Computed values

ordered Mg0.4Zn0.6Te in #119, neutral zinc antisite on the magnesium site (ZnMg), 30-atom cell
functional: r2SCAN meta-GGA
calculated largest energy gap near the Fermi level: 1.963 eV
calculated HOMO-LUMO energy gap ΔEHL: 1.963 eV

Ag2RuBr6 in #148
functional: rVV10+SOC
magnetic moment per atom: 0.22 μ_B/atom

zinc-blende MgS
functional: HSE06 hybrid DFT
Voigt–Reuss–Hill shear modulus: 21.10 GPa
Hill-averaged Young's modulus: 56.61 GPa
elastic constant C11: 74.81 GPa
elastic constant C12: 51.81 GPa
elastic constant C44: 31.66 GPa
Poisson's ratio (Voigt–Reuss–Hill average): 0.341

HfSTe, substitutional tin on the hafnium site (SnHf) (12-fold site) in a sheet, 1 in 12
functional: HISS
remark: doubtful
VBM depth below vacuum: 5.54 eV

ScPtZn in #63, neutral scandium antisite on the zinc site (ScZn), 36-atom cell, from the pure elements
functional: r2SCAN meta-GGA
defect formation energy: 0.14 eV

V5B6 in #65, substitutional iron on the vanadium site (Fe(V)) (site 2 of 3), 1 in 20
functional: r2SCAN meta-GGA
a: 2.963 Å
lattice parameter b: 21.12 Å
c-axis lattice parameter: 3.027 Å
mean dopant-site bond length (CN = 7): 2.219 Å
change in cell volume per atom: -0.257 %

EuHg in #221, neutral mercury monovacancy (VHg), 32-atom cell
functional: DFT (PBEsol)
average outward displacement of the defect's nearest neighbors: 0.003 Å
largest host-atom relaxation distance: 0.004 Å

Pb2Ca2SbBiS in #107
functional: DFT-LDA
formation energy from the elements: -0.68 eV atom⁻¹